Cr$_6$C$_2$N [P$\bar{3}$1m] was studied in r2SCAN, where its mean Cr Bader volume equals 10.5 Å³, its mean C Bader volume equals 9.9 Å³ and its mean N Bader volume equals 9.5 Å³. Within r2SCAN, CdP$_2$O$_6$ [P2$_1$2$_1$2$_1$] is found to have a mean Cd Bader volume of 15.3 Å³, a mean P Bader volume of 2.9 Å³ and a mean O Bader volume of 16.0 Å³. Within r2SCAN, RhSnRuO$_6$ [P4$_2$nm] is found to have a mean Rh Bader volume of 11.1 Å³, a mean Sn Bader volume of 9.9 Å³, a mean Ru Bader volume of 10.6 Å³ and a mean O Bader volume of 11.3 Å³. LiBa3US6 [R-3c] was studied in r2SCAN+rVV10, where its mean Li Bader volume equals 4.4 Å³, its mean Ba Bader volume equals 26.8 Å³, its mean U Bader volume equals 17.6 Å³ and its mean S Bader volume equals 32.7 Å³. TiCoNiRh [Pmmm] was studied in r2SCAN, where its mean Ti Bader volume equals 8.9 Å³, its mean Co Bader volume equals 12.0 Å³, its mean Ni Bader volume equals 12.5 Å³ and its mean Rh Bader volume equals 16.6 Å³. In$_3$GaO$_6$ [Ia$\bar{3}$] was studied in r2SCAN, where its mean In Bader volume equals 12.2 Å³, its mean Ga Bader volume equals 7.6 Å³ and its mean O Bader volume equals 13.0 Å³. Within r2SCAN, Sr3ErRhO6 [R-3c] is found to have a mean Sr Bader volume of 16.1 Å³, a mean Er Bader volume of 13.2 Å³, a mean Rh Bader volume of 11.5 Å³ and a mean O Bader volume of 13.6 Å³. Cu2HgSnTe2Se2 [C2] was studied in r2SCAN+rVV10, where its mean Cu Bader volume equals 16.2 Å³, its mean Hg Bader volume equals 27.7 Å³, its mean Sn Bader volume equals 24.4 Å³, its mean Te Bader volume equals 35.9 Å³ and its mean Se Bader volume equals 29.5 Å³. Within r2SCAN, FeAuZn [P4/nmm] is found to have a mean Fe Bader volume of 12.3 Å³, a mean Au Bader volume of 19.1 Å³ and a mean Zn Bader volume of 11.9 Å³. Ca$_2$FeB$_{10}$ [Pbam] was studied in r2SCAN, where its mean Ca Bader volume equals 12.3 Å³, its mean Fe Bader volume equals 11.1 Å³ and its mean B Bader volume equals 9.6 Å³. Y2Nb4In3C3 [C2/c] was studied in r2SCAN, where its mean Y Bader volume equals 15.5 Å³, its mean Nb Bader volume equals 15.1 Å³, its mean In Bader volume equals 26.3 Å³ and its mean C Bader volume equals 13.5 Å³. La2Ge3Si [Pmm2] was studied in r2SCAN, where its mean La Bader volume equals 23.4 Å³, its mean Ge Bader volume equals 24.3 Å³ and its mean Si Bader volume equals 22.1 Å³. Ti2ReOs [Fm-3m] was studied in r2SCAN, where its mean Ti Bader volume equals 8.8 Å³, its mean Re Bader volume equals 20.2 Å³ and its mean Os Bader volume equals 21.3 Å³. Within r2SCAN, Zr$_3$Co$_2$Sn$_3$ [Cmcm] is found to have a mean Zr Bader volume of 16.0 Å³, a mean Co Bader volume of 17.0 Å³ and a mean Sn Bader volume of 24.2 Å³. Within r2SCAN+rVV10, BeN$_6$O$_{14}$ [Fdd2] is found to have a mean Be Bader volume of 1.4 Å³, a mean N Bader volume of 6.9 Å³ and a mean O Bader volume of 14.0 Å³. Ba3Co2O8 [R-3m] was studied in r2SCAN+U, where its mean Ba Bader volume equals 22.7 Å³, its mean Co Bader volume equals 7.9 Å³ and its mean O Bader volume equals 14.5 Å³. Cs$_2$TiSb$_2$ [Ibam] was studied in r2SCAN+rVV10, where its mean Cs Bader volume equals 43.8 Å³, its mean Ti Bader volume equals 13.7 Å³ and its mean Sb Bader volume equals 57.9 Å³. Within r2SCAN, KPtNpS$_3$ [Cmcm] is found to have a mean K Bader volume of 21.0 Å³, a mean Pt Bader volume of 21.1 Å³, a mean Np Bader volume of 18.4 Å³ and a mean S Bader volume of 27.5 Å³. Ag$_3$I$_2$Cl [P3m1] was studied in r2SCAN+rVV10, where its mean Ag Bader volume equals 24.9 Å³, its mean I Bader volume equals 42.4 Å³ and its mean Cl Bader volume equals 29.6 Å³. Within r2SCAN, CaIrO4 [P21] is found to have a mean Ca Bader volume of 11.8 Å³, a mean Ir Bader volume of 10.7 Å³ and a mean O Bader volume of 12.7 Å³. Cu$_2$FeO$_2$(BO$_3$) [P2$_1$/c] was studied in r2SCAN+U, where its mean Cu Bader volume equals 9.4 Å³, its mean Fe Bader volume equals 7.6 Å³, its mean B Bader volume equals 1.5 Å³ and its mean O Bader volume equals 12.1 Å³. Within r2SCAN, PuNiIr [Imma] is found to have a mean Pu Bader volume of 18.3 Å³, a mean Ni Bader volume of 12.5 Å³ and a mean Ir Bader volume of 18.9 Å³. Within r2SCAN, Bi2OSe2 [Ibam] is found to have a mean Bi Bader volume of 22.6 Å³, a mean O Bader volume of 13.0 Å³ and a mean Se Bader volume of 31.5 Å³. Within r2SCAN, Sr$_7$Y$_6$SeF$_{30}$ [R$\bar{3}$] is found to have a mean Sr Bader volume of 15.9 Å³, a mean Y Bader volume of 11.6 Å³, a mean Se Bader volume of 26.1 Å³ and a mean F Bader volume of 12.9 Å³. Within r2SCAN+rVV10, KGdPo$_2$ [R$\bar{3}$m] is found to have a mean K Bader volume of 22.7 Å³, a mean Gd Bader volume of 19.9 Å³ and a mean Po Bader volume of 54.4 Å³. Within r2SCAN, Ti$_5$Ru$_4$Rh [P4/mmm] is found to have a mean Ti Bader volume of 9.2 Å³, a mean Ru Bader volume of 19.7 Å³ and a mean Rh Bader volume of 19.7 Å³. Within r2SCAN, Sr3Au2Zn3 [Cmcm] is found to have a mean Sr Bader volume of 21.2 Å³, a mean Au Bader volume of 34.6 Å³ and a mean Zn Bader volume of 27.0 Å³. Within r2SCAN, HfTiO4 [I41/a] is found to have a mean Hf Bader volume of 9.5 Å³, a mean Ti Bader volume of 7.3 Å³ and a mean O Bader volume of 11.7 Å³. InPS4 [P21/c] was studied in r2SCAN+rVV10, where its mean In Bader volume equals 17.7 Å³, its mean P Bader volume equals 10.4 Å³ and its mean S Bader volume equals 29.4 Å³. Within r2SCAN, CoAuSb$_2$ [P$\bar{3}$m1] is found to have a mean Co Bader volume of 12.6 Å³, a mean Au Bader volume of 22.6 Å³ and a mean Sb Bader volume of 22.2 Å³. Ca$_2$Cu$_7$In$_{12}$ [P$\bar{3}$] was studied in r2SCAN, where its mean Ca Bader volume equals 15.5 Å³, its mean Cu Bader volume equals 18.3 Å³ and its mean In Bader volume equals 22.8 Å³. Within r2SCAN, Ga2GeS [I-42d] is found to have a mean Ga Bader volume of 17.5 Å³, a mean Ge Bader volume of 26.0 Å³ and a mean S Bader volume of 27.2 Å³.